DFT results

* the first intermediate in the aqueous cleavage of the Ge-Si bond of GeH2(OH)-SiH3 (a cluster model of SiGe) by F⁻ with NH4⁺, 3 further explicit waters, etchant at 1 mol/L, its parts already together, associative path; at this point: adduct: B3LYP-D4/C-PCM Ge–Si distance to the leaving group 2.385 Å, new Ge–F bond length 2.389 Å, angle θ between the newly formed bond and the bond to the leaving group (LG) 77 degrees
* interstitial H near the interface of GeO2 on Ge(111), 1.5 Å into the amorphous GeO2 from interface 1, bonded to 1 O at charge +1, bonded to 1 O at charge -1: r²SCAN (remark: one site in one model; one charge is only metastable; the H stays a proton, with its electrons on the stack's own atoms; the same calculation in HSE06 missed its lab check) E_t − E_v (+1/0), Ge 0.37 eV, E_t − E_v (0/-1), Ge 0.40 eV
* Si (silicon), Bi at a substitutional site neighboring Bi at a substitutional site, overall spin moment 1 μB when the defect charge is +1, 0 μB when it is 0: r²SCAN (remark: one charge is never the lowest (negative U); it has rearranged away from the named sites; the pair isn't bound at some charges; one vibration describes it poorly; from an extrapolated curve; such values missed their lab check) Huang-Rhys parameter for charge state 0, from the relaxed geometry of charge state +1 21
* Ni(CO)₄* → Ni(CO)₃* + CO* step on a mixed Al/Ni-terminated NiAl(110) slab carrying 4.3 co-adsorbed C₂H₅ per nm², simulation cell of 0.94 nm² in the surface plane: rev-vdW-DF2 (remark: this method missed its lab check on clean surfaces' barriers; the layer rearranges into a higher form than its reference, and a lower one may exist) forward barrier E_a,fwd, referenced to the adsorbed reactant 0.13 eV
* amorphous In-Ga-Zn-O (In:Ga:Zn = 1:3:6), Zn atom (bonded to 4 O; to 5 O without the defect; 2.55 Å from the defect) at an O vacancy (charge +2; the missing O was bonded to 1 Ga and 3 Zn; nearest metals Zn at 2.3 Å, Zn at 2.5 Å, Zn at 2.6 Å, Ga at 2.8 Å and Zn at 3.2 Å): r²SCAN (remark: not checked against measurements; a learned potential made the glass; includes a lasting rearrangement of the glass; without the cell's charged background, about 0.2 eV higher per unit of positive charge; with the core hole its sign may differ) initial-state chemical shift of the Zn 1s binding energy from its mean in the defect-free film 0.37 eV, initial-state chemical shift of the Zn 1s XPS binding energy from the same atom's defect-free value 0.46 eV
* cubic Mo₃Si (trimolybdenum silicide) [#223], unsupported nanowire of diameter 0.96 nm with its axis along [100], made, 24 atoms per unit cell, composition Mo₁₈Si₆: PBEsol on rescaled r2SCAN geometries N(E_F) 0.920 states/(eV atom)
* non-crystalline Ga-Zn oxide of metal composition Ga:Zn = 1:2, O atom (bonded to 2 Ga and 1 Zn at 1.82 to 1.93 Å), defect-free, melt-quenched sample 6: LAK on r2SCAN geometries (remark: such values missed their lab check; a learned potential made the glass) ¹⁷O C_Q 4.90 MHz
* beta-silicon nitride, Si-site Sr, 1E20 defects/cm3 of charge -2, Sr shifted off its lattice site (interstitial-like, adjacent vacancy), no phonon scattering by carriers, direction-averaged: PBEsol (partly with r2SCAN force constants) + T-matrix and Boltzmann transport (remark: the same calculation in r2SCAN missed its lab check on dopants that give free carriers; the defect's scattering is probably a little low; this method makes the pure crystal's conductivity far too high) phononic thermal conductivity k_ph at 200 K 68.9 W m-1 K-1, phononic thermal conductivity k_ph at 400 K 43.8 W m-1 K-1, phononic thermal conductivity k_ph at 600 K 33.5 W m-1 K-1
* theta-alumina [#12], Al vacancy, 4-coordinate Al site, mean Al–O bond length 1.77 Å, spin-only moments 2 μB (charge -1) and 1 μB (charge -2), charge -1 in a higher-lying local minimum: HSE06 + one-dimensional multiphonon theory (remark: from an extrapolated curve; near or past the s-wave limit, so it only shows fast capture; depends on where the coupling is taken; such values missed their lab check badly, and real capture can be far faster) hole capture cross-section σ_p at 300 K via direct multiphonon emission, defect charge q = -2 before capture 7.8e-13 cm², hole capture cross-section σ_p at 150 K via direct multiphonon emission, defect charge q = -2 before capture 1.5e-12 cm², hole capture cross-section σ_p at 450 K via direct multiphonon emission, defect charge q = -2 before capture 5.9e-13 cm², hole capture coefficient C_p at 300 K by direct multiphonon capture, initial charge state -2 3.6e-06 cm³/s, thermal activation energy of σ_p near 300 K, hole capture by the defect in charge state -2 -0.02 eV
* PtAl2 [Fm-3m], Ta migration by the vacancy mechanism, on Al's site, paired with a vacancy of Al: PBEsol on r2SCAN geometries (remark: the same calculation in r2SCAN missed its lab check) Q at fixed vacancy concentration 1.23 eV
* hexagonal SiC (silicon carbide) [#186], Si-site Ta impurity at the basal 30° Shockley partial dislocation with C core, 4H polytype, Burgers vector 1/3⟨1-100⟩, line along ⟨11-20⟩, glide plane (0001), core structure: glide set, with its core atoms paired along the line, one defect per 12.3 Å of line: r²SCAN (remark: this method missed its lab check in Si) defect–dislocation interaction energy at defect charge q = +1, with attraction counted as positive 0.79 eV, defect–dislocation interaction energy at defect charge q = 0, with attraction counted as positive 1.90 eV
* single Co atom adsorbed on Cu(100) at a biaxial strain of −3%: r2SCAN+rVV10 shortest adatom–Cu bond length at the global-minimum site 2.41 Å, elevation above the unadsorbed surface's outermost atom at the energetically lowest site 1.68 Å, Bader charge in the most favourable adsorption site 0.16 e, Hirshfeld spin moment (absolute value) of the adsorbed atom at its global-minimum adsorption site 2.13 μ_B